Calculated properties

When a gain peak (mostly the bend of OH bonded to Si) in the infrared difference spectrum (after less before, reacting groups only, field normal to the surface, 20 cm-1 line width) of the step O-SiMe3* + SiH2(NEt2)2 → O-SiH2(NEt2)* + SiMe3(NEt2) (earlier: SiMe3(NMe2) binds at O-H and loses NMe2 as HNMe2) on α-cristobalite SiO2(101) with 4.9 single silanols per nm² (1.6 nm² cell) is calculated with r²SCAN+rVV10 (remark: such values missed their lab check in r2SCAN+rVV10; the product may have lower forms), the harmonic vibrational wavenumber ν̃ is 1033 cm-1.